Calculated properties

Formula; Symmetry; Case; Functional; VBM depth below vacuum [eV]
GeSeF2; Pna21; (010) surface; r²SCAN; 7.58
KBiSe₂; Fd3̄m, no. 227; (100) surface; r2SCAN+rVV10; 4.74
Ca₃CrN₃; Cmcm, no. 63; (010) surface; r²SCAN; 1.58
SrSnSe₂; Fd3̄m, no. 227; (100) surface; r2SCAN+rVV10; 4.20
CsThCuPo3; Cmcm; (010) surface; r2SCAN+rVV10; 2.59
Rb₂MgZn₂Si₂H₁₂; R3̄m, no. 166; (0001) surface; r²SCAN; 6.22
Ga₅O₆N; C2/m, no. 12; (100) surface; r2SCAN+rVV10; 7.99
HfSi₂N₄; R3̄m, no. 166; (0001) surface; r²SCAN; 6.49
GaAl₂N₃; Cmc2₁, no. 36; (310) surface; r²SCAN; 5.81
Ac₂MgZrTe₆; P2₁/c, no. 14; (101̄) surface; r2SCAN+rVV10; 4.82
Rb3BiO; Cm; (010) surface; r2SCAN+rVV10; 2.64
malayaite (CaSnSiO₅); -; (100) surface; r2SCAN+rVV10; 6.72